First-principles data

- CuTi₂ [I4/mmm, #139], point defect V_{Cu}×, Cu-rich limit: r²SCAN E_f 1.27 eV
- Ag3VSe3S [R3m], interstitial Se: HSE (remark: further charges may be stable) (0/1-) CTL above the VBM 0.50 eV, (0/1-) CTL below the CBM 1.05 eV
- AgSn2Sb3 [Cc], (010) surface, ending in half a plane of Sn2Sb2 over AgSnSb2: r²SCAN+rVV10 work function φ 4.76 eV
- CaBa₂C₆O₆N₆ [R3̄, #148], point defect Si_{N}: r²SCAN with HSE06 band edges (3+/2+) CTL above the VBM 0.85 eV, (3+/2+) CTL below the CBM 5.18 eV, (2+/1+) CTL above the VBM 2.11 eV, (2+/1+) CTL below the CBM 3.92 eV, (1+/0) CTL above the VBM 3.19 eV, (1+/0) CTL below the CBM 2.83 eV
- BaYCuSe3 [Cmcm], (010) surface, ending in half a plane of Ba over half a plane of Ba and 2 Se, from the bulk band edges: HSE electron affinity 0.86 eV
- rhodium(III) oxide(II), (001)-oriented surface, top layer half a plane of O, then O and Rh: r²SCAN work function φ 5.84 eV
- BaGe₂P₂(001) surface [P4₂mc, #105], top layer Ba, then 2 Ge: r²SCAN γ_avg 0.71 J m⁻², lowest empty surface level below the bottom of the conduction band 0.29 eV, directionally averaged mean tensile surface stress f -0.2 N/m
- Al₆NiCa(001) surface [P4/mmm, #123], top layer half a plane of Ca, then Al: r²SCAN Ca surface-atom displacement along the outward normal, referenced to the slab center -0.39 Å